DFT (r2SCAN) predicts that SnSiTe3 in P-31m has a crystallographic density D_x of 5.32 g/cm^3, a ΔE vs. competing phases of -19 meV atom⁻¹, a cohesive energy (E_coh) of 3.13 eV/atom and a density of states at the Fermi energy of 0.41 per eV per atom.
DFT (r2SCAN) gives Ni6Si2B in P-62m a crystallographic density D_x of 7.73 g/cm^3, a ΔE vs. competing phases of -16 meV atom⁻¹, a cohesive energy (E_coh) of 5.29 eV/atom and a density of states at the Fermi energy of 0.41 per eV per atom.
DFT (r2SCAN) predicts that InTl2NaF6 in Fm-3m has a crystallographic density D_x of 6.78 g/cm^3, a ΔE vs. competing phases of -35 meV atom⁻¹ and a cohesive energy (E_coh) of 3.84 eV/atom.
DFT (r2SCAN) gives YCr2Si2C in P4/mmm a crystallographic density D_x of 5.20 g/cm^3, a ΔE vs. competing phases of 21 meV atom⁻¹, a cohesive energy (E_coh) of 5.13 eV/atom and a density of states at the Fermi energy of 0.43 per eV per atom.
r2SCAN+U predicts that Tl4Ni7(PO4)6 in Cm has a crystallographic density D_x of 5.96 g/cm^3 and a ΔE vs. competing phases of 5 meV atom⁻¹.
DFT (r2SCAN) predicts that Ti2Ni-type RhHf2 has a crystallographic density D_x of 13.12 g/cm^3, a ΔE vs. competing phases of -6 meV atom⁻¹, a cohesive energy (E_coh) of 6.69 eV/atom and a density of states at the Fermi energy of 0.81 per eV per atom.
r2SCAN+U predicts that Ru3CuO12 in R3c has a crystallographic density D_x of 3.12 g/cm^3 and a ΔE vs. competing phases of 63 meV atom⁻¹.
DFT (r2SCAN) gives RuSi2 in Cmce a crystallographic density D_x of 6.25 g/cm^3, a ΔE vs. competing phases of -46 meV atom⁻¹ and a cohesive energy (E_coh) of 5.77 eV/atom.
DFT (r2SCAN) gives SrCuZn3 in Cmcm a crystallographic density D_x of 5.94 g/cm^3, a ΔE vs. competing phases of 43 meV atom⁻¹, a cohesive energy (E_coh) of 2.20 eV/atom and a density of states at the Fermi energy of 0.52 per eV per atom.
DFT (r2SCAN) predicts that Ga3PtY2 in Cm has a crystallographic density D_x of 8.11 g/cm^3, a ΔE vs. competing phases of 26 meV atom⁻¹, a cohesive energy (E_coh) of 4.70 eV/atom and a density of states at the Fermi energy of 0.38 per eV per atom.
r2SCAN+U gives Mn2O4B in P21/c a crystallographic density D_x of 4.25 g/cm^3 and a ΔE vs. competing phases of -9 meV atom⁻¹.
DFT (PBEsol) predicts that In2ZnY3 in P4/mmm has a crystallographic density D_x of 6.42 g/cm^3, a ΔE vs. competing phases of -2 meV atom⁻¹ and a density of states at the Fermi energy of 0.59 per eV per atom.
DFT (r2SCAN) predicts that CrTa in Pm-3m has a crystallographic density D_x of 12.99 g/cm^3, a cohesive energy (E_coh) of 5.64 eV/atom and a density of states at the Fermi energy of 0.817 per eV per atom.
DFT (r2SCAN) predicts that Ti4Cd3 in I4/mmm has a crystallographic density D_x of 6.78 g/cm^3, a ΔE vs. competing phases of 2 meV atom⁻¹, a cohesive energy (E_coh) of 3.21 eV/atom and a density of states at the Fermi energy of 0.58 per eV per atom.
Experiment gives NaMgF3 (orthorhombic perovskite, Pnma) a density of 3.058 g/cm³ (298 K). DFT (r2SCAN) gives post-perovskite sodium magnesium fluoride a crystallographic density D_x of 3.18 g/cm^3, a ΔE vs. competing phases of 28 meV atom⁻¹ and a cohesive energy (E_coh) of 4.57 eV/atom.
DFT (r2SCAN) predicts that Zr2Fe3Al in P63/mmc has a crystallographic density D_x of 6.83 g/cm^3, a ΔE vs. competing phases of -8 meV atom⁻¹, a cohesive energy (E_coh) of 5.14 eV/atom and a density of states at the Fermi energy of 0.57 per eV per atom.
DFT (r2SCAN) predicts that PuBa6O8 in Fm-3m has a crystallographic density D_x of 6.15 g/cm^3 and a cohesive energy (E_coh) of 5.47 eV/atom.
DFT (r2SCAN) predicts that GaVTiN in P63mc has a crystallographic density D_x of 6.16 g/cm^3, a ΔE vs. competing phases of 29 meV atom⁻¹, a cohesive energy (E_coh) of 5.34 eV/atom and a density of states at the Fermi energy of 0.33 per eV per atom.
hybrid DFT (HSE06) gives Ce2Cu2Hg in Cmmm a crystallographic density D_x of 8.60 g/cm^3 and a ΔE vs. competing phases of 23 meV atom⁻¹.
r2SCAN+U predicts that Al2Ga2Fe2Ba3O12 in P21 has a crystallographic density D_x of 4.59 g/cm^3 and a ΔE vs. competing phases of 32 meV atom⁻¹.
DFT (r2SCAN) predicts that Al3YO6 in C2/c has a crystallographic density D_x of 4.14 g/cm^3, a ΔE vs. competing phases of 42 meV atom⁻¹ and a cohesive energy (E_coh) of 6.64 eV/atom.
DFT (r2SCAN) predicts that Al4Co2Mn in R-3m has a crystallographic density D_x of 5.03 g/cm^3, a ΔE vs. competing phases of 21 meV atom⁻¹, a cohesive energy (E_coh) of 4.28 eV/atom and a density of states at the Fermi energy of 0.33 per eV per atom.
DFT (r2SCAN) predicts that Pt7MnGe2 in I4/mmm has a crystallographic density D_x of 16.29 g/cm^3, a ΔE vs. competing phases of 3 meV atom⁻¹, a cohesive energy (E_coh) of 5.53 eV/atom and a density of states at the Fermi energy of 0.41 per eV per atom.
r2SCAN+U predicts that distrontium cerate in Pbam has a crystallographic density D_x of 5.51 g/cm^3 and a ΔE vs. competing phases of -36 meV atom⁻¹.